Computed values

## MoWV8 (P4/m), 1 + 1 superlattice
WC results
remark: doubtful: it includes the strain energy of another functional's geometry
enthalpy of formation: -0.05 eV atom⁻¹

## monoclinic Ga₂AlIr₂Y₂ (Cm)
HSE results
remark: doubtful: it includes the strain energy of another functional's geometry
enthalpy of formation: -0.95 eV atom⁻¹

## AgGa2S3Br (Cm)
PET-OMAD-S (machine-learned potential) results
enthalpy of formation: -0.63 eV atom⁻¹

## tetragonal Pt₂Pd₂V (P4/m), 1 + 1 superlattice
GGA-PBEsol results
enthalpy of formation: -0.31 eV atom⁻¹

## hexagonal CuNiNa₂As₂ (P-6m2)
SevenNet-l3i5 (machine-learned potential) results
enthalpy of formation: -0.24 eV atom⁻¹

## monoclinic Pb₃In₃Ir₄ (P2/m), 1 + 1 superlattice
OFR2 results
remark: doubtful: it includes the strain energy of another functional's geometry
enthalpy of formation: 0.04 eV atom⁻¹

## NiPtAuZn (P4/mmm), 1 + 1 superlattice
LDA results
remark: doubtful: it includes the strain energy of another functional's geometry
enthalpy of formation: -0.20 eV atom⁻¹

## MgZrCo4 (F-43m)
GGA-PBEsol results
enthalpy of formation: -0.24 eV atom⁻¹

## triclinic AlNi₂SiGe₂ (P1)
HSE results
remark: doubtful: it includes the strain energy of another functional's geometry
enthalpy of formation: -0.35 eV atom⁻¹

## SrNiPtGe (P2/c), 2 + 2 superlattice
PET-OMat-S (machine-learned potential) results
enthalpy of formation: -0.58 eV atom⁻¹

## tetragonal Al₂Au₂Ba (P4/nmm)
rSCAN results
enthalpy of formation: -0.63 eV atom⁻¹

## Au2Al (Pnma)
LDA results
remark: doubtful: it includes the strain energy of another functional's geometry
enthalpy of formation: -0.39 eV atom⁻¹
measured: Au2Al (γ): formation enthalpy -104.7 kJ/mol

## orthorhombic ordered Sn₀.₅Ge₀.₅Se₂ (P222₁), 4 + 4 superlattice
r²SCAN results
enthalpy of formation: -0.35 eV atom⁻¹

## cubic AlCoRuTa (F-43m)
RPA@PBEsol results
remark: doubtful: it includes the strain energy of another functional's geometry
enthalpy of formation: -0.50 eV atom⁻¹

## rhombohedral PtGaNb₃Ta₃ (R3), 1 + 1 superlattice
r²SCAN results
enthalpy of formation: -0.32 eV atom⁻¹

## tetragonal ordered Mo₀.₅W₀.₅FePt₂ (P4/mmm), 2 + 2 superlattice
LDA results
enthalpy of formation: -0.23 eV atom⁻¹

## cubic SnW₃ (Pm-3n)
AM05 results
enthalpy of formation: 0.32 eV atom⁻¹

## rhombohedral PdPtZr₃Hf₃ (R3), 1 + 1 superlattice
PET-OMat-S (machine-learned potential) results
enthalpy of formation: -0.42 eV atom⁻¹

## orthorhombic Hg₂ZnSSe₂ (Cmc2₁)
r²SCAN results
enthalpy of formation: -0.44 eV atom⁻¹

## tetragonal ordered Fe₂Rb₀.₅K₀.₅Se₂ (P4/nmm), 2 + 2 superlattice
SOGGA results
remark: doubtful: it includes the strain energy of another functional's geometry
enthalpy of formation: -0.46 eV atom⁻¹

## tetragonal CdCu₂GeSe₂S₂ (P-42m), 2 + 2 superlattice
GGA-PBEsol results
enthalpy of formation: -0.38 eV atom⁻¹

## orthorhombic ordered Mg₀.₇₅Zn₀.₂₅Se₀.₂₅S₀.₂₅Te₀.₅ (Pmm2), 1 + 1 superlattice
r²SCAN results
enthalpy of formation: -1.13 eV atom⁻¹

## Nb6CoRh (P-4m2), 2 + 2 superlattice
r²SCAN+rVV10 results
enthalpy of formation: -0.16 eV atom⁻¹

## orthorhombic ordered SnMo₀.₅W₀.₅O₄ (Pmm2), 2 + 2 superlattice
WC results
remark: doubtful: it includes the strain energy of another functional's geometry
enthalpy of formation: -1.73 eV atom⁻¹